{"compound": "ordered Ge₀.₅Si₀.₅C", "space_group": "P6̄m2, #187", "system": "shear strain of +2.25% between the [112̄0] and [0001] directions", "method": "LDA (VWN)", "calculated band gap [eV]": 1.30}
{"compound": "rhombohedral Sb", "space_group": "R3̄m, #166", "system": "at 1 GPa", "method": "DFT (PBEsol)", "Drude plasma energy (along c) [eV]": 1.940}
{"compound": "ordered W₀.₂₅Mo₀.₇₅", "space_group": "P4/mmm, #123", "method": "DFT (PBEsol)", "mean Fermi velocity [10⁵ m/s]": 4.882, "Drude plasma energy (mean over directions) [eV]": 7.957, "Drude plasma energy (in the basal plane) [eV]": 8.062, "Drude plasma energy (along c) [eV]": 7.744, "resistivity times mean free path, ρλ (mean over directions) [10⁻¹⁶ Ω m²]": 6.724, "resistivity times mean free path, ρλ (in the basal plane) [10⁻¹⁶ Ω m²]": 6.578}
{"compound": "YSi₂", "space_group": "P6/mmm, #191", "method": "r2SCAN+SOC", "calculated band gap [eV]": 0.00, "expt.": "YSi2 (phase not stated): band gap = 0 eV (metallic, no gap)"}
{"compound": "α-Sn", "method": "LDA (VWN)", "calculated band gap [eV]": 0.00, "expt.": "band gap = 0.0 eV (α (gray tin), zero-gap)"}
{"compound": "RuAgPt₂", "space_group": "P3m1, #156", "method": "SevenNet-0 (machine-learned potential)", "volume [Å³ per atom]": 15.7}
{"compound": "TaMo₃", "space_group": "P4/mmm, #123", "method": "EAM (force field)", "volume [Å³ per atom]": 16.1}
{"compound": "In₃NP₂", "space_group": "P3m1, #156", "method": "B3LYP", "calculated band gap [eV]": 0.43}
{"compound": "AgPN₂", "space_group": "I4̄2d, #122", "method": "DFT (PBEsol)", "elastic Debye temperature [K]": 544.1}
{"compound": "YRh₂", "space_group": "Fd3̄m, #227", "method": "DFT (PBEsol)", "density of states within about 0.2 eV of the Fermi level [states/eV per atom]": 0.552, "Drude plasma energy (mean over directions) [eV]": 3.595, "resistivity times mean free path, ρλ (mean over directions) [10⁻¹⁶ Ω m²]": 16.48}
{"compound": "K₂CaF₄", "space_group": "I4/mmm, #139", "method": "SevenNet-l3i5 (machine-learned potential)", "lowest optical phonon at the zone centre (negative if imaginary) [cm⁻¹]": -28.62}
{"compound": "Li₄Zn₄AsP₃", "space_group": "P4̄3m, #215", "method": "DFT (PBEsol)", "mean electron mass [electron masses]": 0.29}
{"compound": "CaGaO", "space_group": "P4/nmm", "method": "DFT (PBEsol)", "volume [Å³ per atom]": 16.1}
{"compound": "PbAs₂O₆", "space_group": "P3̄1m, #162", "method": "DFT (PBEsol)", "shear modulus (Hill average) [GPa]": 58.63, "Young's modulus (Hill average) [GPa]": 152.0, "elastic constant C11 [GPa]": 272.0, "elastic constant C12 [GPa]": 113.2, "elastic constant C13 [GPa]": 67.26}
{"compound": "TiNbC₂", "space_group": "R3̄m, #166", "system": "with the lattice vectors of TiCrC₂", "method": "r2SCAN meta-GGA", "density of states within about 0.2 eV of the Fermi level [states/eV per atom]": 0.262, "mean Fermi velocity [10⁵ m/s]": 7.235}
{"compound": "antifluorite Li2Te", "space_group": "Fm-3m", "method": "GW (G₀W₀@PBE)", "calculated smallest direct gap [eV]": 4.616}